Task: estimate the HSE result for a v_Al⁰ center (site 2 of 2) in tetragonal Zn₃Al₂Sn₃N₈ in P4̄, tetragonal (32-site supercell, all Δμ = 0 relative to the elemental phases) (remark: doubtful: it includes the strain energy of another functional's geometry).
Answer: defect formation energy 8.8 eV

Task: estimate the MACE-MPA-0 (machine-learned potential) result for an In_Nb center in hexagonal Ta₂NbMoSe₈ in P6̄m2, hexagonal (1 out of 4) (remark: doubtful: it includes the strain energy of another functional's geometry).
Answer: substitution energy 3.3 eV

Q: What does LDA give for trigonal Li₆NCl₃ (112̄0) in P3̄m1, trigonal (film 7.2 angstroms in thickness) (remark: doubtful: it includes the strain energy of another functional's geometry)?
A: The surface energy is 0.6 J/m².

Q: What does HSE give for a neutral Mg-on-Mo antisite in MgMo2Si2 in P4/mbm (30-atom cell, from the pure elements) (remark: doubtful: it includes the strain energy of another functional's geometry)?
A: The defect formation energy is 2.4 eV.

Q: What does GGA-PBEsol give for a Ca_Sc⁰ center (site 1 of 2) in monoclinic CaSc₄Se₅ in C2/m, monoclinic (periodic cell with 30 atoms)?
A: The mean outward shift of the defect site's first shell of neighbours is 0.083 Å and the largest shift of a host atom is 0.130 Å.

Task: estimate the r²SCAN+rVV10 result for hexagonal Cr₃N in P6₃22, hexagonal.
Answer: density of states within about 0.2 eV of the Fermi level 0.881 states/eV per atom

Q: What does r²SCAN give for CsRbGeCl3Br in Amm2 (remark: doubtful: the cell and its end members may not have kept one structure)?
A: The energy of mixing from Cs2GeCl3Br and Rb2GeCl3Br in the I4mm structure is 2.024 meV/atom.

Task: estimate the SG4 result for orthorhombic Y₂GeSb in Cmcm, orthorhombic (remark: doubtful: it includes the strain energy of another functional's geometry).
Answer: energy of formation -1.0 eV per atom